Computed values

clausthalite (PbSe) by PBEsol => density 8.364 g/cm³, mean distance to the nearest neighbour 3.051 Å, lattice constant a 6.102 Å, mean distance from the Se site to its 6 nearest neighbours 3.051 Å [measured: density 8.15 g/cm³ (cubic), a = 6.12 Å (cubic, 298 K)]
NbSi3C4 (#115) by PBEsol => density 4.149 g/cm³, mean distance to the nearest neighbour 1.920 Å, lattice constant a 3.134 Å, lattice constant c 9.179 Å, mean distance from the Nb site to its 4 nearest neighbours 2.070 Å
MnNiSe2 (R-3m) by PBEsol (remark: doubtful) => density 6.877 g/cm³, mean distance to the nearest neighbour 2.516 Å, lattice constant a 3.597 Å, lattice constant c 17.55 Å, mean distance from the Se site to its 6 nearest neighbours 2.541 Å
HfZr2N3 (#194) by PBEsol => density 9.576 g/cm³, mean distance to the nearest neighbour 2.262 Å, lattice constant a 3.148 Å, lattice constant c 16.28 Å
PtCu2Al2 (R3m) by PBEsol => density 9.144 g/cm³, mean distance to the nearest neighbour 2.559 Å, lattice constant a 2.786 Å, lattice constant c 30.48 Å, mean distance from the Pt site to its 12 nearest neighbours 2.710 Å
InSbSe2Te (#160) by PBE+D3(BJ) => density 6.326 g/cm³, mean distance to the nearest neighbour 2.822 Å, lattice constant a 4.111 Å, lattice constant c 28.09 Å, mean distance from the In site to its 6 nearest neighbours 2.900 Å
C2GeSi5 (#35) by r2SCAN => density 3.260 g/cm³, mean distance to the nearest neighbour 2.074 Å, lattice constant a 6.883 Å, lattice constant b 6.970 Å, lattice constant c 5.035 Å, mean distance from the C site to its 4 nearest neighbours 2.018 Å
Ru3PtIrSi5 (#99) by PBE => density 10.40 g/cm³, mean distance to the nearest neighbour 2.559 Å, lattice constant a 2.950 Å, lattice constant c 15.25 Å, mean distance from the Ir site to its 14 nearest neighbours 2.795 Å
SnSiC2 (Pmm2) by PBEsol => density 4.907 g/cm³, mean distance to the nearest neighbour 1.844 Å, lattice constant a 2.617 Å, lattice constant b 3.029 Å, lattice constant c 7.292 Å, mean distance from the Sn site to its 2 nearest neighbours 2.386 Å
Co4S5F3 (#44) by PBE => density 4.451 g/cm³, mean distance to the nearest neighbour 2.112 Å, lattice constant a 6.756 Å, lattice constant b 7.289 Å, lattice constant c 6.864 Å, mean distance from the Co site to its first shell of neighbours 2.144 Å
NaCl-type SrS by PBEsol => density 3.722 g/cm³, mean distance to the nearest neighbour 2.989 Å, lattice constant a 5.978 Å, mean distance from the S site to its 6 nearest neighbours 2.989 Å [measured: density 3.7 g/cm³ (NaCl type), a = 6.019 Å]
Ga2AlP3 (#44) by PBE => density 3.439 g/cm³, mean distance to the nearest neighbour 2.382 Å, lattice constant a 3.897 Å, lattice constant b 11.68 Å, lattice constant c 5.502 Å, mean distance from the P site to its 4 nearest neighbours 2.384 Å